Calculated properties

B2 ScAg [No. 221] / r2SCAN+rVV10 / density of states within about 0.2 eV of the Fermi level 0.731 states/eV per atom / mean Fermi velocity 5.162 10⁵ m/s
dinickel silicide(100) surface [No. 62], 5.0 Å film / r2SCAN / density of states within about 0.2 eV of the Fermi level 0.699 states/eV per atom
Al2CS(11-20) surface [No. 160], 5.1 Å film / PBEsol / density of states within about 0.2 eV of the Fermi level 0.242 states/eV per atom
Sc2Bi2As3I3 [No. 12], 2D slab, 1 layer / LDA / density of states within about 0.2 eV of the Fermi level 0.142 states/eV per atom